Simulation summary

Q: What does r2SCAN+U give for NaLi2VF6 (R3)?
A: The magnetic moment per atom is 0.2 μB per atom.

Q: What does r2SCAN give for CoRh₂Al₃ (P4/mmm, no. 123)?
A: The magnetic moment per atom is 0.1 μB per atom.

Q: What does r2SCAN give for TaCr (P63/mmc)?
A: The magnetic moment per atom is 0.0 μB per atom.

Task: estimate the r2SCAN+rVV10 result for NiPtSe₄ (P2/m, no. 10).
Answer: magnetic moment per atom 0.0 μB per atom